Computed values

N₃NbTa₂, slab model of the (101̄0) surface, about 14 Å thick (on the ordered crystal's own axes), with C for the outermost N
functional: PBEsol
E_vac − EF: 4.66 eV

SiS2-type BeCl₂, Se-on-Cl substitution, 25% Se
functional: PBE+D3(BJ)
computed largest energy gap near the Fermi level: 4.052 eV
computed energy gap between occupied and unoccupied states: 0.778 eV

orthorhombic AgAsIP (space group Pmm2, #25), Si-on-As substitution, 1 in 8
functional: r2SCAN+rVV10
average DOS within approximately ±0.4 eV of the Fermi level: 0.315 states/eV per atom

CsCl-type IK, (110) surface, 6.1 Å film
functional: PBEsol+D3
remark: doubtful: it includes the strain energy of another functional's geometry
E_surf: 0.25 J m-2
observed: IK (Fm-3m): surface energy = 0.139 J/m² ((001) face, extrapolated to 0 K, cleavage or contact angle)